Calculated properties

## gallium(III) nitride (GaN), Co in an interstitial position (Coᵢ), charge +1, spin 1, about C3v symmetry, nucleus: Ga with 4 N at 1.94 to 1.95 Å, 4.06 Å from the atom with the most spin, mean of 3 alike
DD-PBE0 on HSE06 geometries results
quadrupole coupling eQVzz/h of ⁶⁹Ga: 7.34 MHz
net spin on the atom (in its Voronoi cell): 0.010 electrons

## monoclinic gallium(III) oxide, vacancy–Al defect pair (V_Ga–Al_Ga), charge -1, spin 1, on the Ga site with 4 O at a mean 1.84 Å and the Ga site with 4 O at a mean 1.84 Å, about C2h symmetry, nucleus: Ga with 4 O at 1.82 to 1.88 Å, 3.23 Å from the atom with the most spin, mean of 4 alike
PBEsol on HSE06 geometries results
quadrupole coupling eQVzz/h of ⁶⁹Ga: 15.0 MHz
net spin on the atom (in its Voronoi cell): -0.001 electrons